First-principles data

We ran r2SCAN on substitutional Ru on Cu sites at the (112)[1-10] symmetric tilt grain boundary of θ-phase CuAl2 (solute coverage of one atom per 0.83 nm²) (remark: not checked against measurements) and found that its segregation energy from a substitutional site in bulk CuAl2 (negative if bound) (most stable site) is -0.90 eV.